Calculated properties

crystal; space group; system; theory; remark; result
YNiGe3 (yttrium nickel germanide); Cmmm; constrained to the YNiSi3 lattice; DFT-PBEsol; doubtful; average DOS within approximately ±0.2 eV of the Fermi level 0.257 states/eV per atom
CaCdBr4; C2/m; -; PBEsol+D3; doubtful; hole effective mass (harmonic mean over directions) 1.273 m0